Computed values

[MACE-MPA-0+D3(BJ) (machine-learned potential)] In2AlBAs4 in Amm2: lowest optical phonon at the zone centre (negative if imaginary) = 48.12 cm⁻¹
[GGA-PBEsol] Cu7Si in Fm-3m, #225, uniaxial strain ∥ [110]: -1%: lowest optical phonon at the zone centre (negative if imaginary) = 85.34 cm⁻¹
[HSE] Zn5S2SeTe2 in Cm, #8: lowest optical phonon at the zone centre (negative if imaginary) = 52.67 cm⁻¹
[r²SCAN] BeCu2Cl4 in I-42m, at 16 GPa: lowest optical phonon at the zone centre (negative if imaginary) = 46.42 cm⁻¹
[GGA-PBEsol] BaAg2PtAu in I4mm, #107: lowest optical phonon at the zone centre (negative if imaginary) = 62.09 cm⁻¹, resistivity from phonons at 300 K (in the basal plane) = 15.65 μΩ cm, resistivity from phonons at 300 K (along c) = 9.544 μΩ cm, electron-phonon coupling constant λ = 0.211, electrons' mean free path at 300 K = 15.80 nm
[LDA] solid hydrogen peroxide (HO) in P4_12_12, #92, biaxial ε∥ = +2.4%, (110) plane: lowest optical phonon at the zone centre (negative if imaginary) = 127.1 cm⁻¹
[r²SCAN] Mg2BN2Cl in C2/c, #15: lowest optical phonon at the zone centre (negative if imaginary) = 66.54 cm⁻¹, mean electronic relative permittivity = 3.173, long-wavelength refractive index (mean over directions) = 1.781
[r2SCAN+D3(BJ)-ATM] LiAgIn2S4 in I-4, #82: lowest optical phonon at the zone centre (negative if imaginary) = 51.01 cm⁻¹, mean electronic relative permittivity = 5.428, long-wavelength refractive index (mean over directions) = 2.330